First-principles data

## Nb$_2$O$_5$ (niobium pentoxide) (space group Pmmn, No. 59)
PBE results
remark: doubtful: it includes the strain energy of another functional's geometry
total energy with respect to the I4/mmm structure: -101.2 meV per atom

## Ta2O5 (space group Cmmm)
SevenNet-0 (machine-learned potential) results
total energy with respect to the I4/mmm structure: -104.4 meV per atom